Simulation summary

r2SCAN+D3(BJ) predicts that LaAu2ZnGa2 (space group P-3m1) has an average DOS within approximately ±0.2 eV of the Fermi level of 0.433 states/eV per atom, a directionally averaged bare plasma frequency of 5.108 eV, an ωp (basal plane) of 5.551 eV, an intraband plasma frequency ωp (E ∥ c) of 4.077 eV, a directionally averaged resistivity–mean free path product of 13.01 10⁻¹⁶ Ω m² and an in-plane ρ0 × λ (⊥ c) of 11.65 10⁻¹⁶ Ω m².
TM gives MnAlTe (space group F-43m) (remark: not the ground state) a magnetic moment per atom of 1.23 μ_B/atom.
rev-vdW-DF2 predicts that Li2CdSiSe4 (space group I-4) has a mh* (harmonic average over directions) of 1.062 m0.
HSE gives MnNi5 (space group Cmmm) (+2.25% shear strain between [100] and [010]) an average DOS within approximately ±0.2 eV of the Fermi level of 0.291 states/eV per atom, a near-EF spin polarization of -25.09 %, a largest on-site spin moment of 3.998 Bohr magnetons, an elastic strain energy of 1.761 meV atom⁻¹ and a shear component of the stress tensor of 2.273 GPa.
MACE-MPA-0 (machine-learned potential) gives Zr3Si4C7 (space group R3m) a minimum optical phonon frequency ω_min at the Γ point (imaginary modes negative) of -64.47 cm⁻¹.
HSE gives Ti3WRu4 (space group Pmmm) an average DOS within approximately ±0.2 eV of the Fermi level of 0.466 states/eV per atom.
HSEsol gives Sn2TeS2 (space group C2/m) (remark: doubtful: it includes the strain energy of another functional's geometry) a mixing energy relative to Sn2Te3 and Sn2S3 in the P-3m1 structure of 15.14 meV atom⁻¹.
HSE predicts that CN (space group Pnnm) (+1% uniaxial strain along [010]) has a cell volume per atom of 6.1 Å³/atom.
r²SCAN gives Sn2AsS (space group R-3m) (remark: doubtful) a Fermi velocity averaged over the Fermi surface of 7.005 10⁵ m/s.
WC predicts that Pd3In (space group Pm-3m) (remark: without LO-TO splitting) has a highest Γ-point phonon frequency of 205 cm⁻¹.
DFT-LDA predicts that CsNaLa2O4 (space group P-6m2) has a computed band-gap energy of 3.06 eV.
HSE predicts that Y6Al2C (space group Fm-3m) (on the lattice of Y6Al2O) (remark: doubtful: the average over energy may be far from the value at the Fermi level itself, and can even change the other way) has an average DOS within approximately ±0.2 eV of the Fermi level of 0.537 states/eV per atom.